rev-vdW-DF2 gives Tl4RbBr5 [Cmcm] a density of 6.30 g/cm³ and an energy above competing phases of 11 meV/atom.

DFT-r2SCAN predicts that Sr3SCl4 [P3m1] has a density of 2.93 g/cm³, an energy above competing phases of 60 meV/atom and a cohesive energy of 4.39 eV/atom.

r2SCAN+rVV10 predicts that Al2MgS4 [R-3m] has a density of 2.39 g/cm³, an energy above competing phases of 38 meV/atom and a cohesive energy of 4.46 eV/atom.

r2SCAN+U gives FeMnNiF6 [Cm] a density of 4.21 g/cm³.

DFT-PBE predicts that Be2PO2F5 [C2] has a density of 1.13 g/cm³, an energy above competing phases of 17 meV/atom and a cohesive energy of 5.12 eV/atom.

DFT-r2SCAN predicts that Ir4Ru3B5 [P-6m2] has a density of 14.17 g/cm³, a cohesive energy of 6.77 eV/atom and a states at Fermi level of 0.53 per eV per atom.

r2SCAN+rVV10 predicts that RbBr3 [Pnma] has a density of 3.97 g/cm³, an energy above competing phases of -47 meV/atom and a cohesive energy of 2.38 eV/atom.

DFT-r2SCAN gives Hg [Pm-3m] a density of 12.25 g/cm³, a cohesive energy of 0.46 eV/atom and a states at Fermi level of 0.297 per eV per atom. In the lab, Hg (solid, R-3m) shows a density of 14.193 g/cm³ (234.35 K) and a cohesive energy of 15.45 kcal/mol (heat of sublimation at 0 K).

r2SCAN+U predicts that CrYLa2O6 [P2_1/c] has a density of 6.32 g/cm³ and an energy above competing phases of 48 meV/atom.

DFT-r2SCAN predicts that K4MnO3I2 [C2/m] has a density of 2.74 g/cm³, an energy above competing phases of 11 meV/atom and a cohesive energy of 3.60 eV/atom.

DFT-PBE gives Ru3MoNb4 [Im-3m] a density of 9.91 g/cm³, a cohesive energy of 7.04 eV/atom and a states at Fermi level of 0.99 per eV per atom.

DFT-r2SCAN gives CuCa2O2Br2 [I4/mmm] a density of 4.19 g/cm³, an energy above competing phases of -11 meV/atom and a cohesive energy of 4.51 eV/atom.

DFT-r2SCAN gives Np2RbO6 [P2_1/m] a density of 6.96 g/cm³ and a cohesive energy of 5.94 eV/atom.

DFT-PBE predicts that Rh2PrB2 [Fddd] (non-spin-polarized) has a density of 8.13 g/cm³ and a states at Fermi level of 0.43 per eV per atom.

r2SCAN+U predicts that V4NaO5 [Cm] has a density of 4.93 g/cm³, an energy above competing phases of 42 meV/atom and a states at Fermi level of 0.14 per eV per atom.

DFT-r2SCAN predicts that Ba4Ta2O9 [P321] (no spin) has a density of 6.98 g/cm³ and a cohesive energy of 6.52 eV/atom.